Computed values

hexagonal ordered Sc₂In₀.₅Al₀.₅ [P6̄m2]
functional: r²SCAN
G: 45.7 GPa
modulus of elasticity in tension: 113 GPa
lateral contraction ratio ν: 0.24
density ρ: 4.01 g/cm3
bulk modulus −V(∂P/∂V): 72.0 GPa
universal anisotropy: 0.26

Sc2Ga3Al3 [Pmmm]
functional: r²SCAN
G: 66.5 GPa
modulus of elasticity in tension: 160 GPa
lateral contraction ratio ν: 0.20
density ρ: 4.69 g/cm3
bulk modulus −V(∂P/∂V): 89.5 GPa
universal anisotropy: 0.02

orthorhombic Zr₃NiPt₂ZnAl₂ [Amm2]
functional: r²SCAN
G: 51.5 GPa
modulus of elasticity in tension: 139 GPa
lateral contraction ratio ν: 0.35
density ρ: 9.14 g/cm3
bulk modulus −V(∂P/∂V): 158 GPa
universal anisotropy: 4.4

orthorhombic Sr₅In₂N₄ [Cmce]
functional: r²SCAN
G: 38.1 GPa
modulus of elasticity in tension: 93.8 GPa
lateral contraction ratio ν: 0.23
density ρ: 4.90 g/cm3
bulk modulus −V(∂P/∂V): 58.3 GPa
universal anisotropy: 0.06

Zn2GeAs4 [Pnma]
functional: r²SCAN
G: 33.1 GPa
modulus of elasticity in tension: 83.6 GPa
lateral contraction ratio ν: 0.26
density ρ: 5.50 g/cm3
bulk modulus −V(∂P/∂V): 58.8 GPa
universal anisotropy: 0.33

tetragonal FeRuIr₂ [P4/mmm]
functional: r²SCAN
G: 182 GPa
modulus of elasticity in tension: 453 GPa
lateral contraction ratio ν: 0.24
density ρ: 16.6 g/cm3
bulk modulus −V(∂P/∂V): 294 GPa
universal anisotropy: 0.25

cubic La₁₂MgNi₆ [Im3̄]
functional: r²SCAN
G: 13.8 GPa
modulus of elasticity in tension: 36.8 GPa
lateral contraction ratio ν: 0.33
density ρ: 6.29 g/cm3
bulk modulus −V(∂P/∂V): 36.9 GPa
universal anisotropy: 0.31

BaAg6O4 [Pnna]
functional: r²SCAN
G: 12.3 GPa
modulus of elasticity in tension: 34.6 GPa
lateral contraction ratio ν: 0.40
density ρ: 7.30 g/cm3
bulk modulus −V(∂P/∂V): 58.9 GPa
universal anisotropy: 0.19